{"compound": "Ba3Ga(BO3)3", "space_group": "R-3", "method": "r²SCAN", "rms displacement of Ba along c at 298 K [Å]": 0.082, "rms displacement of Ba perpendicular to c at 298 K [Å]": 0.082, "rms displacement of Ga along c at 298 K [Å]": 0.065, "rms displacement of Ga perpendicular to c at 298 K [Å]": 0.072, "rms displacement of B along c at 298 K [Å]": 0.073, "rms displacement of B perpendicular to c at 298 K [Å]": 0.078}